DFT results

BaSrMg (F-43m, cubic) / HISS / calculated band gap 0.00 eV
MgCdO2 (R-3m), -1% biaxial strain in the (0001) plane / DFT (r2SCAN) / calculated band gap 2.05 eV
GaAl3As4 (P2/m) / DFT (r2SCAN) / calculated band gap 0.00 eV; vs experiment: Ga0.25Al0.75As (alloy, F-43m): band gap 2.0 eV (300 K, indirect, Schottky barrier photoresponse)
Hg₃CdSe₂Te₂ (Pmm2, orthorhombic) / SOGGA / calculated band gap 0.00 eV
SnBrI₃ (P2₁, monoclinic), under 2 GPa pressure / HSE06+D3(BJ) (remark: doubtful) / calculated band gap 2.31 eV
ordered PbGe₃.₅Si₁.₅ (P3m1, trigonal) / HISS / calculated band gap 0.00 eV
Ba₂HfZrAu₄Ga₄ (Imm2, orthorhombic) / DFT (r2SCAN) / calculated band gap 0.00 eV
Ag₂SiS₃ (Cmc2₁, orthorhombic) / SCAN0 / calculated band gap 3.28 eV
GaGeP (P3m1, trigonal), shear strain of +4.5% between the [0001] and [11-20] directions / hybrid DFT (HSE06) / calculated band gap 1.23 eV
BaTaNbO6 (Cm), -0.75% uniaxial strain along [001] / DFT (r2SCAN) / calculated band gap 4.07 eV
HgZnSSe (R3m, rhombohedral), biaxial ε∥ = -0.5%, (0001) plane / hybrid DFT (HSE06) / calculated band gap 0.66 eV
Sc₂PdZn (P4/mmm, tetragonal) / PBEsol+DMFT / calculated band gap 0.00 eV